Q: What does PBE0 give for SnGe2SiO8 (P-4)?
A: The calculated minimum direct band gap is 5.986 eV.

Task: estimate the GGA-PBEsol result for PtCu4 (I4/m).
Answer: elastic stiffness constant C33 232.7 GPa, elastic stiffness constant C44 83.98 GPa, Poisson's ratio (Voigt–Reuss–Hill average) 0.366, longitudinal sound speed in the polycrystalline material 4.649 km/s, transverse sound velocity v_t of the polycrystalline aggregate 2.135 km/s and θ_D from elastic constants 311.5 K

Task: estimate the r²SCAN result for KAgTe (P4/nmm).
Answer: min. optical phonon freq. at Γ (imag. as negative) 20.18 cm^-1

Q: What does DFT-LDA give for Mn5Ge (P-3m1)?
A: The DOS near E_F (about ±0.2 eV) is 1.295 states/eV per atom, the spin polarization ratio near the Fermi energy is 30.19 % and the maximum local spin moment is 0.645 μB.